DFT results

| Compound | Case | Theory | Remark | Result |
|---|---|---|---|---|
| α-cristobalite SiO2(101) with 4.9 single silanols per nm² | reaction O-Si(SiCl3)Cl2* + H2O → O-SiCl2(OH)* + SiHCl3 (co-reactant's ligand exchange; following O-H* + Si2Cl6 → O-Si(SiCl3)Cl2* + HCl; the grafted Si is bonded to one O of the surface; SiCl3 = trichlorosilyl), 1.63 nm² cell | HSE06-D3(BJ)//r2SCAN+rVV10 | not checked against measurements | adsorption energy before reaction (negative if bound) -0.68 eV; reaction energy (from the separated reactants to the separated products, at the best site found) -1.03 eV |
| Ge(111) surface with each topmost Ge atom bonded to one H atom | etch step Cl2(g) → Cl (on a further Ge) + Cl (on a further Ge), with the surface's Ge-Ge and Ge-Ge parted, and Ge-H formed (the first reaction of Cl2 near the Ge-Ge back bond of (*Ge)2GeCl2; once the site has reacted with 1 HCl), 1.25 nm² surface cell | rev-vdW-DF2//r2SCAN+rVV10 | not checked against measurements | adsorption energy before reaction (negative if bound) -0.34 eV; reaction energy (from the separated reactants to the product) -1.09 eV |